First-principles data

When Ca/MgS(3 ML)/InP(110) is calculated with PBEsol, the log10 of the gap-state density at midgap is 12.80 per eV and cm² and the W_sep is 1.20 J/m2.

We ran PBE on Ti/AlP(3 ML)/GaP(110) and found that its log10 of the gap-state density at midgap is 13.04 per eV and cm², its W_sep is 2.14 J/m2 and its Fermi-level pinning slope S is 0.12.